Calculations on NiHf3Ge2(100) (space group Pnma, orthorhombic) (film 15.9 angstroms in thickness) with hybrid DFT (HSE06) yield a density of states N(E) averaged over approximately E_F ± 0.2 eV of 0.400 states/eV per atom. With DFT (PBEsol), we obtain for Se substituting for Te (3-fold site) in KHTe (space group P1) (16.7% Se) a calculated largest eigenvalue gap in the neighborhood of the Fermi level of 0.207 eV and a calculated gap between the highest occupied and lowest unoccupied levels of 0.207 eV.